Calculations on the (11-20) surface of ZrTa3Al2C2 [P3m1] (6.2 Å film) with r²SCAN+SOC yield a DOS within ~0.2 eV of EF of 0.536 states/eV per atom. With HSE, we obtain for the (110) surface plane of ZrV₄Ru₅ [P4/mmm] (d_slab = 4.2 Å) (remark: doubtful) a DOS within ~0.2 eV of EF of 0.672 states/eV per atom. Calculations on the (112̄0) surface plane of Ti₂Co₂NiSi₄ [P3̄m1] (d_slab = 3.8 Å) with HISS yield a DOS within ~0.2 eV of EF of 0.330 states/eV per atom. Calculations on the (101̄0) surface plane of MgPd₃Cu₂ [P3̄m1] (d_slab = 3.7 Å) with r²SCAN (remark: doubtful) yield a DOS within ~0.2 eV of EF of 0.365 states/eV per atom. With optB88-vdW, we obtain for the (112̄0) surface plane of NaZrS₂ [R3̄m] (d_slab = 5.4 Å) a DOS within ~0.2 eV of EF of 0.248 states/eV per atom. With GGA-PBEsol, we obtain for a (100) film of YSc2Sb3 (about 8 Å thick ({110} on the underlying cubic axes), with Er for the outermost Y) a DOS within ~0.2 eV of EF of 0.936 states/eV per atom, a near-EF spin polarization of -65.65 % and a maximum local spin moment of 2.440 Bohr magnetons. Calculations on the (100) surface plane of CaAuZn₃ [I4mm] (d_slab = 8.1 Å) with WC yield a DOS within ~0.2 eV of EF of 0.469 states/eV per atom. Calculations on the (110) surface plane of Ta₃W₄Cr [P4/mmm] (d_slab = 6.7 Å) with HSE yield a DOS within ~0.2 eV of EF of 0.706 states/eV per atom.